Calculated properties

AlAu3Gd3Mg2 (space group Amm2) | r2SCAN | mean Bader charge (Gd): 1.50 e | mean Bader charge (Mg): 1.40 e | mean Bader charge (Au): -2.67 e | mean Bader charge (Al): 0.72 e
K3Np2Te6Tl (space group C2/m) | r2SCAN+rVV10 | mean Bader charge (K): 0.79 e | mean Bader charge (Tl): 0.44 e | mean Bader charge (Np): 1.68 e | mean Bader charge (Te): -1.03 e